Compound; Symmetry; Functional; a-axis length [angstrom]; Lattice parameter c [angstrom]; Density [g cm⁻³]; Average nearest-neighbor distance [angstrom]; Shortest As nearest-neighbour distance [angstrom]; Longest As bond length in the first coordination shell [angstrom]
barium arsenide (Ba5As3); P63/mcm; DFT (r2SCAN); 9.507; 7.752; 4.988; 3.339; 3.280; 3.516